Computed values

[rev-vdW-DF2] reaction AlH(Cp)* → AlH* + (Cp)* on Al-terminated θ-CuAl2(001) (remark: this method puts whole depositions too far uphill): energy of reaction with all species adsorbed separately = -0.16 eV
[RPBE//rev-vdW-DF2] surface reaction CHCHC(O)CCHC* + O* ⟶ CCHC(O)CCHC* + OH* on the Mo(110) slab (remark: not checked against measurements): energy of reaction with all species adsorbed separately = 0.78 eV